Simulation summary

Compound & Symmetry & Case & Theory & Calculated bandgap [eV] \\
\hline
ordered Ba$_{0.75}$Sr$_{0.25}$C$_{2}$ & C2 & [100], [010] shear strain component = +3.6% & HSE & 3.44 \\